Compound  Space group  Case  Theory  Remark  Result
nitrogen-on-oxygen substitutional defect in InGaZnO4 (amorphous, 270 K/ps cooling)  -  at an O site originally bonded to Zn at 1.93 Å, In at 2.06 Å, In at 2.13 Å  DFT-r2SCAN  a learned potential made the glass; not checked against measurements, and a related check on crystals missed; a single hole may be bound too weakly; one site in one model  E_CBM - E(0/−1) -0.32 eV; E(0/−1) - E_VBM 1.65 eV
second intermediate in the aqueous cleavage of the Si-O bond of Si(OSiH3)2F-OSiH3 (a cluster model of SiO2) by water (helped by H2SO4)  -  3 further explicit waters, etchant at 1 mol/L, its parts already together, associative path; at this point: adduct  B3LYP-D4/C-PCM  -  Si–O distance to the leaving group 1.946 Å
vapor-phase abstraction reaction of Ga(CH3)3 with hydrogen atoms producing Ga(CH2)(CH3)2 and H2  -  -  transition-state theory with Eckart tunneling on CCSD(T)//ωB97X-D3(BJ)  this method's rates of abstraction were about tenfold off measurements; its basis overbinds saddles with such heavy atoms, so the barrier is probably too low  log₁₀ of the second-order rate constant (cm³ molecule⁻¹ s⁻¹) in the infinite-pressure limit at 100 °C -14.6; log₁₀ of the second-order rate constant (cm³ molecule⁻¹ s⁻¹) in the infinite-pressure limit at 200 °C -13.7; log₁₀ of the second-order rate constant (cm³ molecule⁻¹ s⁻¹) in the infinite-pressure limit at 300 °C -13.1; log₁₀ of the second-order rate constant (cm³ molecule⁻¹ s⁻¹) in the infinite-pressure limit at 400 °C -12.6
F segregated at the Σ5 (210)[001] symmetric tilt grain boundary in fcc Rh  -  most stable site, one solute atom per 0.81 nm²  DFT-r2SCAN  -  d_min(F-Rh) at the F solute 2.14 Å; atoms-in-molecules (AIM) charge of the F solute atom -0.70 e; F solute Voronoi volume 12.3 Å³
amorphous SiO2 with 4.1 OH per nm²  -  reaction O-[C3H9Si]* + MoO2Cl2 → O-MoOCl2(O[C3H9Si])* at a full inhibitor layer of (dimethylamino)trimethylsilane (bound by SiMe3(NMe2) + H* → SiC3H9* + C2H7N; 2.8 per nm²), 1.45 nm² cell  optB88-vdW//r2SCAN+rVV10  not checked against measurements; an unconfirmed saddle; one patch of a glass that a learned potential made; the slab has a lower form  ETS relative to the separated reactants 0.90 eV; activation energy Ea referenced to the adsorbed state 1.47 eV
β-N4Si3  P6_3/m  C–O complex (C_N–O_i), charge 0, spin 1/2, on the N site with 3 Si at a mean 1.74 Å, about Cs symmetry, nucleus: N with 3 Si at 1.72 to 1.75 Å, 2.61 Å from the atom with the most spin, mean of 2 alike  PBEsol on HSE06 geometries  -  ¹⁴N isotropic hyperfine coupling constant -0.60 MHz; nitrogen-14 anisotropic hyperfine parameter (A∥ − a)/2 0.52 MHz; quadrupolar coupling constant CQ for nitrogen-14 -2.36 MHz; Voronoi atomic spin population ρ 0.009 electrons
zinc-blende SZn  F-43m  interstitial P, in the lowest form on its migration path  DFT-HSE06  a rival form or path lies close; not checked against measurements  relaxation volume in charge state -1 with the Fermi level at the valence band maximum 22.8 Å³; relaxation volume in charge state -1 with the Fermi level at the conduction band minimum 12.7 Å³
Pca2₁ Hf0.5Zr0.5O2 with 6.25% Al on cation sites, compensated by vacancies on 1.56% of O sites  -  (111) film at -1% biaxial strain, one quasi-random Hf15Zr15Al2O63 cell, uniform polarization reversal through the tetragonal structure  DFT-PBEsol  the same calculation in r2SCAN+rVV10 missed its lab check; the tetragonal structure is distorted; real films switch at far lower fields  Ec,int from the path's maximum slope, forward direction 11.8 MV/cm; intrinsic Ec from the steepest slope of the path (backward) 4.6 MV/cm
Pca2₁ HfO2 with 6.25% Ti on the cation sites  -  (001) film at -2% biaxial strain, one quasi-random Hf30Ti2O64 cell  DFT-PBEsol  not checked against measurements  mean static k value at fixed strain 22.3; low-frequency dielectric constant along the growth direction at constant strain 22.7; mean electronic dielectric constant 5.31; static k value along the long a-axis at fixed strain 20.0; strain-clamped static dielectric constant εbb 24.2; εc at fixed strain (static, polar axis) 22.7
TiN(001)/a-HfO2/TiN(001) stack with 5.2 extra O atoms per nm²  -  Ti atom (bonded to 5 N at 1.94 to 2.12 Å; 4.1 Å from the defect's centre; 0.3 Å into the electrode from the electrode's outer plane) at H on O's site (2.6 Å into the amorphous HfO2 from the electrode's outer plane) in a stack  DFT-r2SCAN  one small model of the interface; the stack has a lower, rebuilt form; atoms move off their sites  ground-state Bader charge of Ti 1.89 e
reactant complex of the gas-phase reaction Ru(chd)(CO)2 + B(OH)(OSiH3)2 → RuH(OB(OSiH3)2)(chd)(CO)2  -  singlet; second reactant: a molecular model of boron's hydroxyl; surface modeled: silica; chd: 1,3-cyclohexadiene  r2SCAN-D4//ωB97X-D3(BJ)  not checked against measurements  enthalpy minus the summed enthalpies of the isolated reactants, all at 298 K -60.8 kJ mol⁻¹
a-Al2O3/a-SiO2 stack  -  Al atom (bonded to 1 H at 1.62 Å and 3 O at 1.71 to 1.81 Å; bonded to the added H; at the interface) at interstitial H (charge -1; 0.3 Å into the amorphous SiO2 from the interface) in a stack  r2SCAN ΔSCF on HSE06 geometries  atoms' shifts narrowly missed their lab check; one small model of the interface; includes a wider rearrangement of the stack; atoms move off their sites; the frozen core made Al's shifts 12% off in test molecules  EB(Al 2p, with defect) − EB(Al 2p, same atom without defect) -1.23 eV